Q: What does PET-MAD-S 1.6 (machine-learned potential) give for Se on the Pt site (SePt) in PtTe (space group R3̄m, no. 166) (1 in 14) (remark: doubtful: it includes the strain energy of another functional's geometry)?
A: The substitution energy is 1.04 eV.

Task: estimate the optB86b-vdW result for a (110) slab of AuAgIn (space group I4mm, no. 107) (15.2 Å film) (remark: doubtful).
Answer: work function 4.63 eV

Task: estimate the PBEsol result for CaMgN₁₂ (space group F222, no. 22).
Answer: mean electronic relative permittivity 3.284 and long-wavelength refractive index (mean over directions) 1.812

Task: estimate the OFR2 result for Bi on the Si site (BiSi) in tetragonal FeSi₂ (1 in 16) (remark: doubtful: it includes the strain energy of another functional's geometry).
Answer: substitution energy 3.45 eV

Task: estimate the vdW-DF3-opt1 result for a (100) slab of Ti₂TaRu₃ (space group Cmmm, no. 65) (8.7 Å film).
Answer: density of states within about 0.2 eV of the Fermi level 0.741 states/eV per atom

Q: What does mTASK give for a two-dimensional crystal of Cu₂ZrS₃?
A: The ionization energy is 5.24 eV.

Q: What does r²SCAN give for a neutral Ge-on-Ag antisite (10-fold site) in Ag5Ge2O6 (space group P-31m) (39-atom cell)?
A: The density of states within about 0.4 eV of the Fermi level is 0.158 states/eV per atom.

Task: estimate the PBEsol result for the (100) surface of Cu2SiTe3 (space group Imm2) (6.3 Å film).
Answer: calculated band gap 0.00 eV

Q: What does PBEsol give for the (110) surface of CoPt3 (space group Pmmm) (8.8 Å film)?
A: The surface energy is 1.90 J/m².

As measured, undoped TaN (ε, hexagonal B35) has a band gap of 0 eV (a metal, no gap).
Task: estimate the HSE06 result for O on the N site (ON) in TaN (space group I4₁md, no. 109) (1 in 18) (remark: doubtful: the k-points may have missed a band edge, or a crossing of bands).
Answer: calculated widest gap near the Fermi level 1.001 eV and calculated gap between filled and empty levels 0.000 eV

Task: estimate the PBEsol+DMFT result for a two-dimensional crystal of RuS (space group P4/nmm, no. 129) (1 layer).
Answer: largest lasting moment of a d shell in the paramagnet 0.054 μB, largest instantaneous moment of a d shell 1.536 μB and mass enhancement of the quasiparticles 1.138

Q: What does r²SCAN+rVV10 give for TaMoSe2Te2 (space group P3m1)?
A: The density of states within about 0.4 eV of the Fermi level is 0.322 states/eV per atom and the spin polarisation near the Fermi level is -17.56 %.